Computed values

WSi2 [I4/mmm, tetragonal], V_W–P complex, P coordinated by 7 Si and 1 W, vacancy formation energy included, P referenced to P2 gas and removed W to elemental W by PBEsol on rescaled r2SCAN geometries (remark: not checked against measurements; vacancy energies converge slowly with the cell's size in this crystal) => solution energy (without zero-point energy) 3.67 eV, solution energy (with zero-point energy from r2SCAN) 3.70 eV